Al$_{2}$SeS (#160), on the lattice of Ga2SeS by r2SCAN+D3(BJ) -> electron band mass 0.46 m_e
CaZnO$_{2}$ (#115), +1.5% biaxial strain in the (001) plane, other dimensions held by GGA-PBE -> computed E$_{gap}$ 1.2 eV
Na$_{2}$Ni$_{2}$F$_{7}$ (#74) by PBE+U -> largest atomic spin magnetic moment 2.320 μ_B
GaSe, ultrathin sheet by r²SCAN -> IP 6.1 eV
HfZrMo4N6 (P3m1) by GGA-PBEsol -> electronic density of states near the Fermi level (within about 0.4 eV) 0.390 states/eV per atom
GeSn2N4 (P21/m) by MACE-MPA-0 (machine-learned potential) -> VRH shear modulus G 34.72 GPa, E$_{VRH}$ 96.16 GPa, Voigt-Reuss-Hill Poisson ratio ν$_{VRH}$ 0.385, empirical-model Hv 5.243 GPa, longitudinal wave velocity of the polycrystalline aggregate 5.756 km/s, speed of sound (shear waves, polycrystal) 2.491 km/s
Cu$_{4}$AlGa$_{3}$O$_{8}$ (#164) by SevenNet-l3i5 (machine-learned potential) -> bulk modulus B$_{0}$ 158 GPa
DyAl2 (Fd-3m) by WC -> electronic density of states near the Fermi level (within about 0.2 eV) 4.818 states/eV per atom, spin polarization ratio near the Fermi energy -86.01 %, largest atomic spin magnetic moment 4.797 μ_B; vs expt.: ordered moment = 9.5 μB (C15, for Dy, neutron diffraction)
GaAl$_{2}$Sb$_{3}$ (#156), at 1 GPa by GGA-PBEsol -> cell length a 4.324 Å, cell length c 10.58 Å, calculated density 4.737 g/cm^3, average distance from each atom to its closest neighbor 2.643 Å, shortest Al–neighbor distance in the first coordination shell 2.648 Å, longest Al–X distance (X = first-shell neighbor) 2.657 Å
Sn$_{2}$Ge$_{3}$Si$_{3}$ (#8), -0.8% uniaxial strain along [001] by GGA-PBE -> cell volume per atom 25 A^3/atom
GeSi$_{2}$N$_{4}$ (#6), +4.5% shear strain between [010] and [100] by GGA-PBE -> electron band mass 0.41 m_e
CuSnO$_{2}$ (#99) by LDA -> cell volume per atom 15 A^3/atom